Calculated properties

ordered BeGe$_{0.5}$Si$_{0.5}$N$_2$ [I$\bar{4}$, #82] was studied in r2SCAN+rVV10, where its theoretical minimum direct energy gap equals 4.12 eV. monoclinic bismuth chromite was studied in r2SCAN+U, where its theoretical minimum direct energy gap equals 2.25 eV. MgZn2BeS4 [I-42m] was studied in HSE06, where its theoretical minimum direct energy gap equals 4.23 eV. ZnIr$_2$Se$_4$ [Fd$\bar{3}$m, #227] was studied in HSE06, where its theoretical minimum direct energy gap equals 1.69 eV. Within HSE06, BaZnO2 [Pbca] is found to have a theoretical minimum direct energy gap of 4.16 eV. Within HSE06, CdSbP [P4$_1$, #76] is found to have a theoretical minimum direct energy gap of 1.20 eV. ordered Cd$_{0.5}$Zn$_{0.5}$SiAs$_2$ [I$\bar{4}$, #82] was studied in r2SCANh, where its theoretical minimum direct energy gap equals 1.83 eV, its theoretical SOC-corrected band gap equals 1.76 eV, its density equals 4.90 g/cc and its decomposition energy ΔE$_d$ (compound minus competing phases) equals 11 meV atom⁻¹. AuAlTe2 [I-42d] was studied in HSE06, where its theoretical minimum direct energy gap equals 1.13 eV and its theoretical SOC-corrected band gap equals 0.95 eV. Within HSE06, Pd$_2$P$_3$S [Pbcn, #60] is found to have a theoretical minimum direct energy gap of 1.49 eV. Ga$_4$V$_2$O$_{11}$ [P2$_1$3, #198] was studied in HSE06, where its theoretical minimum direct energy gap equals 4.28 eV. BeGa$_2$GeN$_4$ [Pmn2$_1$, #31] was studied in HSE06, where its theoretical minimum direct energy gap equals 4.05 eV, its theoretical SOC-corrected band gap equals 4.05 eV, its density equals 5.62 g/cc and its decomposition energy ΔE$_d$ (compound minus competing phases) equals 21 meV atom⁻¹. Within PBE0, SrIF5 [Cm] is found to have a theoretical minimum direct energy gap of 5.78 eV, a theoretical SOC-corrected band gap of 5.41 eV, a density of 4.76 g/cc and a decomposition energy ΔE$_d$ (compound minus competing phases) of 60 meV atom⁻¹.